First-principles data

diamond-cubic Ge (space group Fd-3m), Bi on Ge's site next to interstitial F, at the measured lattice, charge 0, atom: Bi with 4 Ge at 2.68 to 2.80 Å, part of the defect by HSE06 ΔSCF on r2SCAN geometries (remark: such values missed their lab check, which had only other elements; one k-point can split like atoms by about 0.3 eV; the frozen core may make Bi's shifts too large) → Bi 4f core-level binding energy shift relative to substitutional Bi on the Ge site in charge state +1 -0.49 eV
interstitial Ir atom in densified a-SiO2, averaged over the lowest-energy site in each cell by PBEsol on r2SCAN geometries (remark: not checked against measurements; the glass is a bond-switching model) → E(2+/3+) - E_VBM 0.24 eV, E(+/2+) - E_VBM 1.38 eV, E(0/+) - E_VBM 2.00 eV, E(-/0) - E_VBM 3.10 eV
vacancy-compensated Hf-doped Al0.75Sc0.25N in the layered hexagonal phase, kept flat, with 6.25% Hf and 2.08% vacancies per cation site, Al32Sc12Hf3N48 SQS supercell, one configuration, coherent with wurtzite (0001) at +1% biaxial strain by DFT-LDA (remark: the same calculation in HSE06 missed its lab check) → calculated band gap (counting any defect levels) 1.5 eV
Al2MgO4 spinel (space group #227), gadolinium at the magnesium position (Gd_Mg) by r2SCAN with HSE06 band edges + a polaron self-interaction correction (remark: such peaks were too low in GaN; this method missed its lab check on levels) → free-to-bound emission peak (radiative hole capture, initial q = 0) 5.60 eV